First-principles data

## W₃Zr₃N₄(100) surface (C2), t_film = 15.7 Å
PBEsol results
density of states within about 0.2 eV of the Fermi level: 0.515 states/eV per atom

## ZrSc₂YSb₂(100) surface (I4mm), t_film = 4.2 Å
LDA results
density of states within about 0.2 eV of the Fermi level: 1.841 states/eV per atom

## SrMg5Pd2 (Immm)
r2SCAN-L results
density of states within about 0.2 eV of the Fermi level: 0.516 states/eV per atom

## Hf₂ScCaN₄(110) surface (Imma), t_film = 4.6 Å
HSE06 results
density of states within about 0.2 eV of the Fermi level: 0.270 states/eV per atom

## Pt₃W (P6₃/mmc)
OFR2 results
density of states within about 0.2 eV of the Fermi level: 0.587 states/eV per atom

## CuPt₂SrSi₂, thin film exposing the (10-10) face, thickness: approx. 11 Å, indexing: ordered cell, substitution: Ni for outermost Pt
HSE12 results
remark: doubtful
density of states within about 0.2 eV of the Fermi level: 0.242 states/eV per atom

## MoTa₂ (C2/m)
HSE06 results
density of states within about 0.2 eV of the Fermi level: 0.707 states/eV per atom

## Ni3Si4 (R-3m), (11-20) surface, 9.0 Å film
OFR2 results
density of states within about 0.2 eV of the Fermi level: 0.355 states/eV per atom

## BaNiGe (P4/nmm)
PBEsol results
density of states within about 0.2 eV of the Fermi level: 0.779 states/eV per atom
shear modulus (Hill average): 13.63 GPa
Young's modulus (Hill average): 34.07 GPa
elastic constant C11: 76.39 GPa
elastic constant C12: 2.74 GPa
elastic constant C13: 12.30 GPa

## La₂O(110) surface (P4/mmm), t_film = 12.8 Å
PBEsol results
density of states within about 0.2 eV of the Fermi level: 0.926 states/eV per atom

## Zn₂Ni₂Ge(10-10) surface (P-3m1), t_film = 3.4 Å
BEEF-vdW results
density of states within about 0.2 eV of the Fermi level: 0.544 states/eV per atom

## Al₃PdCo₂ (P4/mmm)
PBEsol results
density of states within about 0.2 eV of the Fermi level: 0.371 states/eV per atom
shear modulus (Hill average): 96.26 GPa
Young's modulus (Hill average): 246.0 GPa
elastic constant C11: 326.6 GPa
elastic constant C12: 85.76 GPa
elastic constant C13: 150.5 GPa

## Sc2HfNiCu2Al3 (Amm2), (010) surface, 12.0 Å film
mBEEF results
density of states within about 0.2 eV of the Fermi level: 0.624 states/eV per atom

## KLaNb2O6 (I-42m), (100) surface, 8.5 Å film
r²SCAN results
density of states within about 0.2 eV of the Fermi level: 0.340 states/eV per atom

## PdIr₂Si₂(100) surface (P4/mbm), t_film = 17.5 Å
mBEEF results
density of states within about 0.2 eV of the Fermi level: 0.407 states/eV per atom

## NaCsSb(100) surface (I4/mmm), t_film = 10.9 Å
r2SCAN+rVV10 results
density of states within about 0.2 eV of the Fermi level: 0.675 states/eV per atom

## NiPtCo₂Fe₂(10-10) surface (P-3m1), t_film = 10.5 Å
PBEsol results
density of states within about 0.2 eV of the Fermi level: 0.774 states/eV per atom
spin polarisation near the Fermi level: -53.57 %
largest spin moment on one atom: 2.971 μB

## half-Heusler RuHfSb(110) surface, t_film = 13.2 Å
r2SCAN+SOC results
density of states within about 0.2 eV of the Fermi level: 0.894 states/eV per atom

## NiSrSi₂, thin film exposing the (11-20) face, thickness: approx. 10 Å, indexing: ordered cell, substitution: Pt for outermost Ni
vdW-DF2 results
remark: doubtful
density of states within about 0.2 eV of the Fermi level: 0.400 states/eV per atom

## Zn₄CuIr₃(100) surface (I4/mmm), t_film = 10.5 Å
r2SCAN+SOC results
density of states within about 0.2 eV of the Fermi level: 0.451 states/eV per atom

## BaLaTe2 (R-3m), (11-20) surface, 9.3 Å film
rMS-RPBEl results
density of states within about 0.2 eV of the Fermi level: 0.515 states/eV per atom

## AlGa₃Ba(100) surface (I4mm), t_film = 13.6 Å
N12 results
remark: doubtful
density of states within about 0.2 eV of the Fermi level: 0.459 states/eV per atom

## Zn₂Zr₃La₂(11-20) surface (R3m), t_film = 10.2 Å
r²SCAN results
density of states within about 0.2 eV of the Fermi level: 1.073 states/eV per atom

## Ag₃Pt(11-20) surface (R-3m), t_film = 5.6 Å
WC results
density of states within about 0.2 eV of the Fermi level: 0.412 states/eV per atom

## AuCuLaGe₂(100) surface (I-4m2), t_film = 6.4 Å
r²SCAN results
density of states within about 0.2 eV of the Fermi level: 0.524 states/eV per atom

## PdTa₅(110) surface (P4/mmm), t_film = 4.6 Å
r²SCAN results
density of states within about 0.2 eV of the Fermi level: 1.173 states/eV per atom

## Co₂TaTi(110) surface (P4/mmm), t_film = 6.0 Å
LDA results
density of states within about 0.2 eV of the Fermi level: 1.022 states/eV per atom

## Sn₂Al₂Ba₃, thin film exposing the (100) face, thickness ≈ 11 Å, Cd substituted for the outermost Al
HSE06 results
density of states within about 0.2 eV of the Fermi level: 0.616 states/eV per atom

## FeInCu₂Se₄(100) surface (I-42m), t_film = 5.6 Å
PBEsol results
density of states within about 0.2 eV of the Fermi level: 0.449 states/eV per atom
spin polarisation near the Fermi level: 86.16 %
largest spin moment on one atom: 2.549 μB

## Pd7SnP2 (Fmmm), (110) surface, 7.9 Å film
AM05 results
density of states within about 0.2 eV of the Fermi level: 0.414 states/eV per atom

## In₃PtBa(100) surface (I4mm), t_film = 7.1 Å
r²SCAN results
remark: doubtful
density of states within about 0.2 eV of the Fermi level: 0.581 states/eV per atom

## Ag₃Au₂ (Immm)
WC results
density of states within about 0.2 eV of the Fermi level: 0.264 states/eV per atom